gas-phase ion-pair formation e⁻ + RhCp(N2) → Rh(N2)⁺ + Cp⁻ + e⁻; r2SCAN-D4//ωB97X-D3(BJ) (remark: not checked against measurements; a ground state's spin is unsure); thermodynamic threshold (T = 0 K) 9.18 eV
Si-Si bond cleavage in SiH$_{2}$(OH)-SiH$_{2}$OH (a cluster model of silicon) by HF$_{2}$⁻ in aqueous solution, explicit solvation by 3 further H2O, 1 mol dm⁻³ etchant, by an associative mechanism; ωB97M-V/C-PCM//B3LYP-D4 (remark: this method missed its lab check; in ωB97M-V/SMD it lies below a neighboring minimum, so is no barrier from that side); Gibbs free energy of TS3 (2 H transfers) relative to the separated reactants at 25 °C 45.4 kJ mol⁻¹